| crystal | system | functional | remark | result |
|---|---|---|---|---|
| the aqueous oxidation of the Ge-Si bond of Ge(OSiH3)2(SiH3)-SiH3 (a cluster model of SiGe under its native oxide) by H2O2 | 3 further explicit waters, etchant at 1 mol/L, multistep oxidation | LC-ωPBE-D3(BJ)/SMD//B3LYP-D4 | this method missed its lab check | free energy ΔG of the first reaction intermediate (scissile bond intact) relative to the separate reactants at 25 °C 83.1 kJ mol⁻¹; Gibbs energy of the second reaction intermediate referenced to the infinitely separated reactants (after bond scission, with no group in its place, 25 °C) 84.5 kJ mol⁻¹; Gibbs energy of the third transition state relative to the separated reactants (Ge-O forms, O-O breaks and 2 H transfers, 25 °C) 114.1 kJ/mol |
| oxidation of SiF3-H at the Si-H bond by aqueous H2O2 in the presence of NH3 | 3 additional explicit water molecules, 1 M preassociated etchant, stepwise oxidation | LC-ωPBE-D3(BJ)/SMD//B3LYP-D4 | this method missed its lab check | relative free energy ΔG of the adduct IM1 at 25 °C (separated reactants taken as zero) -20.5 kJ mol⁻¹; free energy of the second transition state (formation of the Si–O bond) relative to the isolated reactants at 25 °C -7.7 kJ mol⁻¹; second-intermediate free energy referenced to the free reactants (adduct, 25 °C) -8.6 kJ mol⁻¹; Gibbs energy of the third transition state relative to the separated reactants (H-O forms, Si-H breaks, O-O breaks and H transfer, 25 °C) 72.6 kJ/mol; product-complex free energy at 25 °C, referenced to the free reactants -487.7 kJ mol⁻¹ |